Simulation summary

DFT-r2SCAN run on Pd₄Si (P4/nbm) finished: real part of the relative permittivity at 633 nm = -8.0, imaginary part of the dielectric function at 633 nm = 15
DFT-r2SCAN run on FrLiSnF₆ (P312) finished: number of electrons in occupied 5s states per Sn atom = 0.5, centroid of the occupied Sn 5s PDOS (E_VBM = 0) = -5.01 eV, number of electrons in occupied 5p states per Sn atom = 0.7, centroid of the occupied Sn 5p PDOS (E_VBM = 0) = -2.65 eV, number of electrons in occupied 2p states per F atom = 5.7, centroid of the occupied F 2p PDOS (E_VBM = 0) = -1.18 eV
r2SCAN+rVV10 run on Bi11Sb (Cm) finished: ρλ along the worst axis = 122 ×10⁻¹⁶ Ω m²
r2SCAN+U run on PbFeO(BO3) (Pnma) finished: mean atomic spin moment of iron including its induced spin density = 5 μB
DFT-r2SCAN run on Zr2Ti4In3 (C2/m) finished: magnetization M = 0.00 μ_B/atom
DFT-r2SCAN run on Ba₂Pd₆SiAs (R3̄m) finished: bulk modulus = 94 GPa
DFT-r2SCAN run on Lu₄B₃C₄ (P1̄) finished: ρλ along the worst axis = 64.0 ×10⁻¹⁶ Ω m²
DFT-r2SCAN run on Sc3Ag2Zn4 (C2/m) finished: C44 = 44.7 GPa, C55 = 48.1 GPa, C66 = 48.8 GPa, C15 = -21.5 GPa, C25 = -9.6 GPa, C35 = -13.3 GPa
DFT-r2SCAN run on ZrTiIr2Sb2 (Pm) finished: average Bader charge of Zr = 1.71 e, average Bader charge of Ti = 1.52 e, average Bader charge of Ir = -1.68 e, average Bader charge of Sb = 0.07 e
r2SCAN shifted to the HSE06 gap run on La₂AgAlS₅ (Cmc2₁) finished: long-wavelength limit of the optical refractive index n_∞ = 2.59, high-frequency dielectric constant ε_∞ = 6.70, 589 nm refractive index = 2.81, zero-frequency electronic birefringence Δn(0) = 0.033, birefringence at 589 nm = 0.043, direct absorption onset at α = 1 μm⁻¹ = 2.28 eV
DFT-r2SCAN run on SrCoNiSi₂ (I4̄m2) finished: ω_p = 4.24 eV, square root of the mean-square Fermi velocity = 5.28 ×10⁵ m/s, bulk resistivity × electron mean free path = 15.1 ×10⁻¹⁶ Ω m², smallest principal plasma frequency = 3.49 eV, largest principal plasma frequency = 4.57 eV, ρ_0λ along the best axis = 13.2 ×10⁻¹⁶ Ω m²
DFT-r2SCAN run on TiNiAuZn (F4̄3m) finished: average Bader charge of Ti = 1.50 e, average Bader charge of Ni = -0.51 e, average Bader charge of Au = -1.27 e, average Bader charge of Zn = 0.27 e